DFT results

CHCHCHCHCC adsorbed on the Mo (110) facet / rev-vdW-DF2 / shortest interfacial C–Mo bond, adsorbate C to surface Mo: 2.05 Å / shortest interfacial H–Mo bond, adsorbate H to surface Mo: 2.10 Å / largest C-C bond length inside the adsorbate: 1.47 Å / C–H bond length in the adsorbate: 1.15 Å